First-principles data

formula; symmetry; case; method; remark; result
Ga2GeBi(110); I-42d; 10.6 Å film; GGA-PBEsol; -; workfunction 4.34 eV
Rh2Ga5(001); C2/c; 10.7 Å film; BEEF-vdW; -; workfunction 4.33 eV
AuAg5Zn6; P-1; neutral V_Ag defect (site 1 of 3), 24-atom cell; GGA-PBEsol; doubtful: a label or description may not fit the structure that was computed; average outward displacement of the defect's nearest neighbors -0.103 Å
Mg14InBi; P-6m2; neutral V_Mg defect (next to 2 In and 10 Mg), 48-atom cell; GGA-PBEsol; doubtful; DOS within ~0.4 eV of EF 0.414 states/eV per atom
CoNi2; I41/amd; (001) surface, 10.3 Å film; BEEF-vdW; doubtful: it includes the strain energy of another functional's geometry; specific surface energy 2.40 J m-2
RuCo2CuAl4; C2/m; -; TASK; -; DOS within ~0.4 eV of EF 0.327 states/eV per atom
Pt7Ag2; P-31m; -; GGA-PBEsol; -; "single-crystal elastic constant C33 365.5 GPa; single-crystal elastic constant C44 52.23 GPa; Hill-averaged Poisson ratio 0.362; speed of sound (longitudinal, polycrystalline) 4.246 km s⁻¹; transverse acoustic velocity vT in polycrystalline form 1.973 km s⁻¹; elastic Debye temperature θD 266.7 K"
Sr3Ta4O12; Im-3; neutral O_i defect, 38-atom cell; GGA-PBEsol; -; DOS within ~0.4 eV of EF 0.119 states/eV per atom
Pt6PdNi; P4/mmm; neutral V_Pt defect (next to 4 Ni and 8 Pt), 32-atom cell, from the pure elements; MACE-MPA-0 (machine-learned potential); -; E_form 1.23 eV
CoPdNi2(100); I-4m2; 7.1 Å film; GGA-PBEsol; -; specific surface energy 2.42 J m-2
Mg3La3Ir2Au(10-10); P-62m; 6.5 Å film; HSE; -; computed band gap 0.00 eV
Sn8As6SeS; Immm; -; r²SCAN; -; volume per atom 24.2 Å^3/atom
Rb2SrSnTe4; I-42m; -; GGA-PBEsol; -; volume per atom 37.4 Å^3/atom
Ti2RuNiGe2(100); Pmn2_1; 7.6 Å film; r²SCAN; -; DOS within ~0.2 eV of EF 0.741 states/eV per atom
Zr3S2Se4; C2/m; freestanding sheet, 3 layers; r²SCAN+D3(BJ); -; hole effective mass (harmonic mean over directions) 0.213 m0
SrPtAgGa2(100); P4/nmm; 4.4 Å film; r²SCAN; -; specific surface energy 0.93 J m-2
RuSn2; I4/mcm; Bi_Ru defect, 1 in 8; GGA-PBEsol; -; ΔE_sub 2.07 eV
Fe3Co2Pd(110); P4/mmm; 5.8 Å film; GGA-PBEsol; -; workfunction 4.90 eV
Rb2LiAlF6; P-3m1; (11-20) surface, 5.9 Å film; r²SCAN+SOC; -; computed band gap 6.62 eV
Au2Cu3Zn3; Pmmm; Ni_Cu defect (next to 4 Au, 4 Cu and 4 Zn), 1 in 12; BEEF-vdW; -; DOS within ~0.4 eV of EF 0.299 states/eV per atom
Ba3Au(110); Cmcm; 8.4 Å film; GGA-PBEsol; -; specific surface energy 0.48 J m-2
Sr6AuN; C2/m; C_N defect, 1 in 4; r²SCAN; -; DOS within ~0.4 eV of EF 0.751 states/eV per atom
Ti3Pt2NiSi3; Imm2; (010) surface, 12.2 Å film; HISS; -; computed band gap 0.69 eV
MgCdSTe; R3m; (11-20) surface, 8.6 Å film; r²SCAN+D3(BJ)-ATM; -; electron affinity 3.57 eV